First-principles data

| Crystal | Space group | System | Theory | Remark | Result | experiment |
|---|---|---|---|---|---|---|
| C | Fd-3m | interstitial Fe | r2SCAN with HSE06 band edges | - | FWHM at 300 K of the luminescence from hole capture by a centre of charge -1 0.27 eV | - |
| Ga5As3Se3 | Pmm2 | Se on Ga's site, site 2h at 0.5 0.17 0.5 | DD-RSH-CAM | further charges may be stable | (+1/+3) thermodynamic transition level above the valence band edge 0.20 eV; (+1/+3) thermodynamic transition level below the conduction band edge 1.49 eV; (0/+1) thermodynamic transition level above the valence band edge 0.61 eV; (0/+1) thermodynamic transition level below the conduction band edge 1.08 eV; (−1/0) thermodynamic transition level above the valence band edge 0.74 eV; (−1/0) thermodynamic transition level below the conduction band edge 0.96 eV | - |
| ScSbSe3 | R3m, no. 160 | Pm atom occupying a Sb lattice site (Pm_Sb), in the growth limit that most favours this defect | r2SCAN+rVV10 with HSE06 band edges | further charges may be stable | E_f(q = 0, E_F = E_VBM) 0.36 eV; E_f(q = -2, E_F = E_VBM) 1.81 eV; E_f(q = -3, E_F = E_VBM) 2.88 eV; E_f(q = -4, E_F = E_VBM) 3.56 eV | - |
| Sc8CO3N3 | R-3m | (10-11) surface, ending in half a plane of O2N over 4 Sc | r2SCAN | - | average surface energy 2.21 J/m^2; average tensile surface stress (τ_11 + τ_22)/2 -1.3 N/m | - |
| cassiterite (tin dioxide) | - | Au atom occupying a Sn lattice site (Au_Sn) | HSE06 | further charges may be stable | 0–0 transition energy for hole capture starting from charge state 0 1.82 eV; reorganization energy for hole capture by the q = 0 defect 1.13 eV; average phonon energy for hole capture in charge state 0 62 meV; lower-bound Huang-Rhys factor for capture of a hole by the defect with charge 0 18.3; classical NMP hole-capture barrier (initial charge state 0) 0.11 eV; E_em (radiative h⁺ capture, initial charge 0) 0.69 eV | - |
| wurtzite GaAs | P63mc | (11-20) surface, ending in GaAs over GaAs, from the bulk band edges | r2SCAN | - | E_vac − E_CBM 4.01 eV | GaAs (F-43m): electron affinity 4.07 eV (300 K) |
| terbium phosphate | I4_1/amd, no. 141 | H interstitial defect (H_i) | r2SCAN with HSE06 band edges | 4f levels left out | (−1/+1) thermodynamic transition level above the valence band edge 4.75 eV; (−1/+1) thermodynamic transition level below the conduction band edge 3.13 eV | - |
| Rb2ThF6 | P-62m, no. 189 | Y atom occupying a Th lattice site (Y_Th) | r2SCAN with HSE06 band edges | further charges may be stable | (−1/0) thermodynamic transition level above the valence band edge 2.93 eV; (−1/0) thermodynamic transition level below the conduction band edge 5.79 eV | - |